Computed values

InGaZnO4 in the amorphous phase, O atom (bonded to 3 In and 1 Ga; 2.62 Å from the defect) at an O vacancy (charge 0; the missing O was bonded to 2 In and 1 Zn; nearest metals Zn at 1.7 Å, In at 1.8 Å, In at 2.2 Å, Zn at 2.7 Å and Zn at 3.1 Å) / HSE06 on r2SCAN geometries (remark: such values missed their lab check; a learned potential made the glass) / electric quadrupole coupling constant C_Q of the O-17 nucleus -1.66 MHz